HSE06+D3 gives C3H9ClSi [P2_1/m, no. 11] (at 1.5 GPa) a calculated bandgap of 7.59 eV. AM05 gives La3RuPb [Pm-3m] (on the lattice of La3RuSn) an electronic DOS in a window of about ±0.2 eV centered on the Fermi energy of 0.618 states/eV per atom. DD-RSH-CAM predicts that C6H11AuCl2S3 [P2_12_12_1, no. 19] (+2% uniaxial strain along [001]) has a calculated minimum direct band gap of 6.417 eV. OFR2 gives uranous-uranic oxide (U3O8) [P-62m, no. 189] (started as P-62m) (remark: doubtful: it includes the strain energy of another functional's geometry) a total energy with respect to the Cmmm structure of -5.10 meV atom⁻¹.